{"compound": "monoclinic AgAl₅Se₈", "space_group": "Cm", "method": "HSEsol", "ΔE_f [eV per atom]": -0.87}